Calculated properties

| Crystal | Symmetry | Theory | Remark | Result |
|---|---|---|---|---|
| rhombohedral ScTi₃C₃N(01-18) surface | R3m | RPBE | - | ΔE_H (RPBE) -0.94 eV |
| monoclinic Ag₂Ge₁₃O₂₄ | P2₁/c | PBEsol | - | volume per atom 10 A^3/atom |
| PrLuO3 | Pnma | HSE06 | 4f levels left out | theoretical bandgap 6.2 eV |
| NaNb4W2Bi | P4/nmm | r2SCAN+rVV10 | - | incompressibility 82 GPa |
| cubic Ba₂ZnPoO₆ | Fm-3m | r2SCAN | - | E_f -2.0 eV per atom |
| cubic Lu₂AgZn | Fm-3m | r2SCAN | - | E_f -0.3 eV per atom |
| tetragonal Y₅Hf₃N₈ | P4/mmm | r2SCAN | - | net spin moment 0.0 μ_B/atom |
| KNaMgSnSe4 | P2/c | r2SCAN+rVV10 | - | incompressibility 43 GPa |
| rhombohedral Ca₃SnO(10-14) surface | R-3m | r2SCAN | - | ionisation energy 2.1 eV |
| NbWO5 | C2/m | r2SCAN+U | - | maximum magnetic moment on an individual atom 0.36 μ_B; energy change from FM to the most stable non-FM ordering -0.8 meV per magnetic atom |
| CaMg30CrO32 | P4/mmm | r2SCAN+U | - | incompressibility 164 GPa |
| hexagonal rhenium triboride(10-10) surface | P-6m2 | PBEsol | - | surface energy 3.3 J m-2 |
| CsYIr4Si4 | P4/mmm | r2SCAN | - | net spin moment 0.0 μ_B/atom |
| Cu2ZnSiSe2S2 | C2 | r2SCAN | - | shear modulus μ 35 GPa; Young's modulus E 91 GPa |
| orthorhombic ScGa₂AlO₆ | Pna2₁ | PBE0 | - | static dielectric constant 13 |
| rhombohedral Sr₃MoO₆ | R-3 | r2SCAN | - | E_f -2.8 eV per atom |